Simulation summary

| formula | space group | theory | remark | result |
|---|---|---|---|---|
| NaAuI₂ | R-3m, rhombohedral | r2SCAN+rVV10 | - | Au quadrupolar coupling constant C_Q (absolute value) 494 MHz; highest Au NQR frequency 247 MHz |
| a-Fe-B-Hf (32 at.% B and 9 at.% Hf, balance Fe) | - | DFT (r2SCAN) | a learned potential made the glass; the density missed its lab check | Young modulus 166.401 GPa; mean coordination by solid-angle shells 11.610; mean bond length by solid-angle shells 2.451 Å |